r²SCAN run on monoclinic Ta₂NbVO₁₀ in Pm, no. 6 (remark: doubtful: it includes the strain energy of another functional's geometry) finished: mixing energy relative to TaVO₅ and TaNbO₅ in the Pmn21 structure = 3.061 meV/atom